Q: What does PET-OMat-S (machine-learned potential) give for SiSn in P-4m2?
A: The arithmetic mean of the Voigt and Reuss shear moduli is 28.61 GPa, the Young's modulus (Voigt–Reuss–Hill average) is 72.71 GPa, the elastic constant C11 is 96.86 GPa, the elastic constant C12 is 24.29 GPa, the elastic constant C13 is 38.43 GPa and the elastic constant C33 is 79.66 GPa.

Experimentally, CO2 (Pa-3) has a Young's modulus of 13.12 GPa (solid, 80 K).
Task: estimate the optB88-vdW result for carbon dioxide-I.
Answer: arithmetic mean of the Voigt and Reuss shear moduli 7.20 GPa, Young's modulus (Voigt–Reuss–Hill average) 19.02 GPa, elastic constant C11 23.93 GPa, elastic constant C12 14.65 GPa and elastic constant C44 9.66 GPa

Q: What does PET-OMAD-S (machine-learned potential) give for ScAl2N3 in Amm2?
A: The arithmetic mean of the Voigt and Reuss shear moduli is 83.42 GPa, the Young's modulus (Voigt–Reuss–Hill average) is 218.3 GPa, the Poisson's ratio (Voigt–Reuss–Hill average) is 0.309, the longitudinal sound velocity vl (polycrystalline) is 9.209 km s⁻¹, the transverse wave speed cT in a polycrystalline solid is 4.845 km s⁻¹ and the Debye temperature from elastic constants is 725.8 K.

Q: What does r2SCAN give for BaPdPO6 in P312?
A: The arithmetic mean of the Voigt and Reuss shear moduli is 47.31 GPa, the Young's modulus (Voigt–Reuss–Hill average) is 125.0 GPa, the elastic constant C11 is 228.6 GPa, the elastic constant C12 is 110.6 GPa, the elastic constant C13 is 63.21 GPa and the elastic constant C33 is 155.4 GPa.

Q: What does PET-MAD-S 1.6 (machine-learned potential) give for Mo3Si5Ge in C2?
A: The arithmetic mean of the Voigt and Reuss shear moduli is 139.1 GPa, the Young's modulus (Voigt–Reuss–Hill average) is 331.1 GPa, the Poisson's ratio (Voigt–Reuss–Hill average) is 0.190, the longitudinal sound velocity vl (polycrystalline) is 7.301 km s⁻¹, the transverse wave speed cT in a polycrystalline solid is 4.516 km s⁻¹ and the Debye temperature from elastic constants is 622.0 K.

Q: What does PBEsol give for Sr2LuAsO6 in C2/m?
A: The arithmetic mean of the Voigt and Reuss shear moduli is 55.00 GPa, the Young's modulus (Voigt–Reuss–Hill average) is 148.0 GPa, the Poisson's ratio (Voigt–Reuss–Hill average) is 0.346, the longitudinal sound velocity vl (polycrystalline) is 5.829 km s⁻¹ and the transverse wave speed cT in a polycrystalline solid is 2.830 km s⁻¹.

Task: estimate the MACE-MPA-0 (machine-learned potential) result for Cd2Zn5Se7 in R3m.
Answer: arithmetic mean of the Voigt and Reuss shear moduli 20.28 GPa, Young's modulus (Voigt–Reuss–Hill average) 53.66 GPa, elastic constant C11 82.56 GPa, elastic constant C12 35.37 GPa, elastic constant C13 30.52 GPa and elastic constant C33 96.81 GPa

Task: estimate the SevenNet-0 (machine-learned potential) result for PtAuO2 in P2/m.
Answer: arithmetic mean of the Voigt and Reuss shear moduli 21.52 GPa, Young's modulus (Voigt–Reuss–Hill average) 59.14 GPa, Poisson's ratio (Voigt–Reuss–Hill average) 0.374, longitudinal sound velocity vl (polycrystalline) 2.981 km s⁻¹, transverse wave speed cT in a polycrystalline solid 1.336 km s⁻¹ and Debye temperature from elastic constants 183.6 K

Task: estimate the PET-OMat-S (machine-learned potential) result for PdPt6Ni5 in Immm.
Answer: arithmetic mean of the Voigt and Reuss shear moduli 76.72 GPa, Young's modulus (Voigt–Reuss–Hill average) 205.2 GPa, Poisson's ratio (Voigt–Reuss–Hill average) 0.337, longitudinal sound velocity vl (polycrystalline) 4.437 km s⁻¹, transverse wave speed cT in a polycrystalline solid 2.198 km s⁻¹ and Debye temperature from elastic constants 307.1 K

Task: estimate the PET-OMat-S (machine-learned potential) result for L21 MnCo2Al.
Answer: arithmetic mean of the Voigt and Reuss shear moduli 107.6 GPa, Young's modulus (Voigt–Reuss–Hill average) 275.7 GPa, elastic constant C11 303.2 GPa, elastic constant C12 162.4 GPa, elastic constant C44 143.1 GPa and Poisson's ratio (Voigt–Reuss–Hill average) 0.281

Task: estimate the MACE-MPA-0 (machine-learned potential) result for LiHfRhSn in F-43m.
Answer: arithmetic mean of the Voigt and Reuss shear moduli 69.63 GPa, Young's modulus (Voigt–Reuss–Hill average) 180.0 GPa, elastic constant C11 198.4 GPa, elastic constant C12 117.5 GPa, elastic constant C44 100.2 GPa and Poisson's ratio (Voigt–Reuss–Hill average) 0.292

Q: What does PET-MAD-S 1.6 (machine-learned potential) give for CaHgGe in Pnma?
A: The arithmetic mean of the Voigt and Reuss shear moduli is 26.76 GPa, the Young's modulus (Voigt–Reuss–Hill average) is 68.68 GPa, the total-energy difference E − E_P63/mmc is -5.66 meV per atom, the Poisson's ratio (Voigt–Reuss–Hill average) is 0.283, the longitudinal sound velocity vl (polycrystalline) is 3.448 km s⁻¹ and the transverse wave speed cT in a polycrystalline solid is 1.896 km s⁻¹.

Q: What does PET-OMAD-S (machine-learned potential) give for ScTiP2 in P4/mmm?
A: The arithmetic mean of the Voigt and Reuss shear moduli is 67.68 GPa, the Young's modulus (Voigt–Reuss–Hill average) is 169.9 GPa, the elastic constant C11 is 201.2 GPa, the elastic constant C12 is 116.4 GPa, the elastic constant C13 is 27.99 GPa and the elastic constant C33 is 293.0 GPa.

Q: What does PBEsol give for Cd2Ge3O8 in C2/m?
A: The arithmetic mean of the Voigt and Reuss shear moduli is 51.80 GPa, the Young's modulus (Voigt–Reuss–Hill average) is 139.8 GPa, the Poisson's ratio (Voigt–Reuss–Hill average) is 0.349, the longitudinal sound velocity vl (polycrystalline) is 5.930 km s⁻¹ and the transverse wave speed cT in a polycrystalline solid is 2.854 km s⁻¹.

Q: What does PET-OMat-S (machine-learned potential) give for SmRhP in I41md?
A: The arithmetic mean of the Voigt and Reuss shear moduli is 34.46 GPa, the Young's modulus (Voigt–Reuss–Hill average) is 94.83 GPa, the elastic constant C11 is 155.6 GPa, the elastic constant C12 is 95.52 GPa, the elastic constant C13 is 118.2 GPa and the elastic constant C33 is 197.9 GPa.

Task: estimate the PET-OMat-S (machine-learned potential) result for InGa4N2As3 in Imm2.
Answer: arithmetic mean of the Voigt and Reuss shear moduli 42.28 GPa, Young's modulus (Voigt–Reuss–Hill average) 108.2 GPa, Poisson's ratio (Voigt–Reuss–Hill average) 0.279, empirically predicted hardness HV 6.384 GPa, longitudinal sound velocity vl (polycrystalline) 4.962 km s⁻¹ and transverse wave speed cT in a polycrystalline solid 2.746 km s⁻¹

Task: estimate the EAM (force field) result for CoPt5 in P4/mmm.
Answer: arithmetic mean of the Voigt and Reuss shear moduli 67.96 GPa, Young's modulus (Voigt–Reuss–Hill average) 188.0 GPa, elastic constant C11 381.7 GPa, elastic constant C12 210.1 GPa, elastic constant C13 236.7 GPa and elastic constant C33 300.5 GPa

Q: What does PET-OMat-S (machine-learned potential) give for Pd3Cu3Sn2 in Pmmm?
A: The arithmetic mean of the Voigt and Reuss shear moduli is 32.57 GPa, the Young's modulus (Voigt–Reuss–Hill average) is 90.01 GPa, the Poisson's ratio (Voigt–Reuss–Hill average) is 0.382, the longitudinal sound velocity vl (polycrystalline) is 4.123 km s⁻¹, the transverse wave speed cT in a polycrystalline solid is 1.802 km s⁻¹ and the Debye temperature from elastic constants is 243.2 K.

Q: What does PET-OMat-S (machine-learned potential) give for Rb2BaSn2Se4 in C2/m?
A: The arithmetic mean of the Voigt and Reuss shear moduli is 6.20 GPa, the Young's modulus (Voigt–Reuss–Hill average) is 16.58 GPa, the Poisson's ratio (Voigt–Reuss–Hill average) is 0.337, the longitudinal sound velocity vl (polycrystalline) is 2.395 km s⁻¹, the transverse wave speed cT in a polycrystalline solid is 1.188 km s⁻¹ and the Debye temperature from elastic constants is 120.0 K.

Task: estimate the BLYP+D3(BJ) result for CsAuC2 in P42/mmc.
Answer: arithmetic mean of the Voigt and Reuss shear moduli 13.58 GPa, Young's modulus (Voigt–Reuss–Hill average) 35.81 GPa, elastic constant C11 187.8 GPa, elastic constant C12 4.35 GPa and elastic constant C13 8.08 GPa

Q: What does PET-MAD-S 1.6 (machine-learned potential) give for Sr2PdGa3 in P-6m2?
A: The arithmetic mean of the Voigt and Reuss shear moduli is 28.97 GPa, the Young's modulus (Voigt–Reuss–Hill average) is 73.31 GPa, the elastic constant C11 is 109.6 GPa, the elastic constant C12 is 42.04 GPa, the elastic constant C13 is 29.24 GPa and the elastic constant C33 is 66.65 GPa.

Q: What does SevenNet-l3i5 (machine-learned potential) give for Co3PtNi2 in P3m1?
A: The arithmetic mean of the Voigt and Reuss shear moduli is 69.63 GPa, the Young's modulus (Voigt–Reuss–Hill average) is 179.2 GPa, the elastic constant C11 is 226.1 GPa, the elastic constant C12 is 90.24 GPa, the elastic constant C13 is 83.32 GPa and the elastic constant C33 is 302.1 GPa.

Q: What does PET-OMAD-S (machine-learned potential) give for Cs2PtTeO6 in P-3m1?
A: The arithmetic mean of the Voigt and Reuss shear moduli is 14.68 GPa, the Young's modulus (Voigt–Reuss–Hill average) is 38.38 GPa, the elastic constant C11 is 37.13 GPa, the elastic constant C12 is 14.56 GPa, the elastic constant C13 is 6.80 GPa and the elastic constant C33 is 247.9 GPa.

Task: estimate the MACE-MPA-0 (machine-learned potential) result for Ti3Rh6SnPb2 in Immm.
Answer: arithmetic mean of the Voigt and Reuss shear moduli 63.60 GPa, Young's modulus (Voigt–Reuss–Hill average) 170.1 GPa, Poisson's ratio (Voigt–Reuss–Hill average) 0.337, longitudinal sound velocity vl (polycrystalline) 4.849 km s⁻¹, transverse wave speed cT in a polycrystalline solid 2.404 km s⁻¹ and Debye temperature from elastic constants 317.0 K

Q: What does MACE-MPA-0 (machine-learned potential) give for RuFe2ZnC in P4/mmm?
A: The arithmetic mean of the Voigt and Reuss shear moduli is 93.86 GPa, the Young's modulus (Voigt–Reuss–Hill average) is 241.5 GPa, the elastic constant C11 is 322.1 GPa, the elastic constant C12 is 120.0 GPa, the elastic constant C13 is 104.9 GPa and the elastic constant C33 is 396.4 GPa.

Task: estimate the PET-OMat-S (machine-learned potential) result for Sr3SnS in Pm-3m.
Answer: arithmetic mean of the Voigt and Reuss shear moduli 19.60 GPa, Young's modulus (Voigt–Reuss–Hill average) 47.78 GPa, elastic constant C11 74.34 GPa, elastic constant C12 5.29 GPa, elastic constant C44 13.17 GPa and Poisson's ratio (Voigt–Reuss–Hill average) 0.219

Q: What does PBEsol give for Al4B2As5Sb in P3m1?
A: The arithmetic mean of the Voigt and Reuss shear moduli is 41.86 GPa, the Young's modulus (Voigt–Reuss–Hill average) is 106.3 GPa, the elastic constant C11 is 131.9 GPa, the elastic constant C12 is 43.55 GPa, the elastic constant C13 is 41.50 GPa and the elastic constant C33 is 181.9 GPa.

Task: estimate the MACE-MPA-0 (machine-learned potential) result for Sr2ZrRuO6 in Fm-3m.
Answer: arithmetic mean of the Voigt and Reuss shear moduli 69.71 GPa, Young's modulus (Voigt–Reuss–Hill average) 182.3 GPa, elastic constant C11 292.7 GPa, elastic constant C12 90.89 GPa, elastic constant C44 54.22 GPa and Poisson's ratio (Voigt–Reuss–Hill average) 0.308

Task: estimate the PET-OMat-S (machine-learned potential) result for Nb3W2 in C2/m.
Answer: arithmetic mean of the Voigt and Reuss shear moduli 45.87 GPa, Young's modulus (Voigt–Reuss–Hill average) 128.4 GPa, Poisson's ratio (Voigt–Reuss–Hill average) 0.400, longitudinal sound velocity vl (polycrystalline) 4.710 km s⁻¹, transverse wave speed cT in a polycrystalline solid 1.924 km s⁻¹ and Debye temperature from elastic constants 250.6 K

Task: estimate the PET-OMAD-S (machine-learned potential) result for Sc4AsTeSe3 in P-1 (P-1 atomic arrangement with 44% mixed pairs).
Answer: arithmetic mean of the Voigt and Reuss shear moduli 40.46 GPa, Young's modulus (Voigt–Reuss–Hill average) 99.14 GPa, highest Γ-point phonon frequency of the simulation cell 269.9 1/cm, ΔE relative to the Cm configuration -8.089 meV per atom, Poisson's ratio (Voigt–Reuss–Hill average) 0.225 and longitudinal sound velocity vl (polycrystalline) 4.749 km s⁻¹

Task: estimate the SevenNet-l3i5 (machine-learned potential) result for ZrScNi7 in Cm.
Answer: arithmetic mean of the Voigt and Reuss shear moduli 63.17 GPa, Young's modulus (Voigt–Reuss–Hill average) 169.3 GPa, Poisson's ratio (Voigt–Reuss–Hill average) 0.340, longitudinal sound velocity vl (polycrystalline) 5.762 km s⁻¹, transverse wave speed cT in a polycrystalline solid 2.834 km s⁻¹ and Debye temperature from elastic constants 404.7 K

Q: What does EAM (force field) give for PdCoPt2 in P4/mmm?
A: The arithmetic mean of the Voigt and Reuss shear moduli is 76.53 GPa, the Young's modulus (Voigt–Reuss–Hill average) is 209.8 GPa, the elastic constant C11 is 333.6 GPa, the elastic constant C12 is 233.9 GPa, the elastic constant C13 is 239.8 GPa and the elastic constant C33 is 342.4 GPa.